First-principles data

crystal; functional; remark; minimum energy thermochemically required for the reaction at 0 K [eV]
gas-phase DI channel e⁻ + MoFCl5 → 2e⁻ + MoFCl4⁺ + Cl; ωB97M-V//ωB97X-D3(BJ); not checked against measurements; 10.53